We ran BEEF-vdW on rescaled rev-vdW-DF2 geometries on inward diffusion of N at the Si-terminated ZrSi2(021) surface (axes c < a < b, 1.6 N atoms/nm², from its most stable site up to 2.58 Å deep to that 2.58 to 5.16 Å deep) (remark: not checked against measurements; a host atom moved far off its site; not the effective barrier, as the route passes a lower minimum that would trap the atom) and found that its ETS − EIS without zero-point energy is 1.64 eV.
We ran RPBE on rescaled rev-vdW-DF2 geometries on F in-diffusion at Si-terminated TaSi2(10-12) (adsorbed fluorine at 4.9 atoms per nm² (5 per cell), only the most loosely bound atom below the surface, moving from its most favorable site at most 2.15 Å deep to the most favorable one between 2.15 and 4.3 Å deep) (remark: not checked against measurements; a host atom moved far off its site; a lower route may have been missed; the saddle leads to a state with a displaced host atom; not the effective barrier, as the route passes a lower minimum that would trap the atom) and found that its ETS − EIS without zero-point energy is 1.04 eV.
We ran BEEF-vdW on rescaled rev-vdW-DF2 geometries on near-surface outward diffusion of atomic P in the Si-terminated NbSi2(10-12) slab (phosphorus at 1.0 atoms per nm², moving from its lowest energy minimum at depths of 2.15 to 4.3 Å to its lowest at depths up to 2.15 Å) (remark: not checked against measurements; metastable, as a structure with a displaced host atom lies over 1 eV lower; the saddle leads to a state with a displaced host atom; not the effective barrier, as the route passes a lower minimum that would trap the atom) and found that its ETS − EIS without zero-point energy is 0.04 eV.
When inward diffusion of O at the Al-terminated γ-TiAl(110) surface (indices of the four-atom cell, the most weakly bound atom of an adsorbed layer of 4.4 O atoms/nm² (3 per cell), with the others left on the surface, from its most stable site up to 2.15 Å deep to that 2.15 to 5 Å deep) is calculated with RPBE on rescaled rev-vdW-DF2 geometries (remark: not checked against measurements; the shallow and deep sites lie at nearly one depth; not the effective barrier, as the route passes a lower minimum that would trap the atom), the ETS − EIS without zero-point energy is 0.89 eV.
When inward hopping of O at the Pt (111) facet (7 O adatoms per cell (14.8 per nm²), the least tightly bound one going from its lowest-energy adsorbed state to its lowest-energy absorbed state up to 2.15 Å deep, the rest staying on the surface) is calculated with BEEF-vdW on rescaled rev-vdW-DF2 geometries (remark: not checked against measurements; metastable, as a structure with a displaced host atom lies over 1 eV lower; the saddle leads to a state with a displaced host atom; not the effective barrier, as the route passes a lower minimum that would trap the atom), the ETS − EIS without zero-point energy is 0.24 eV.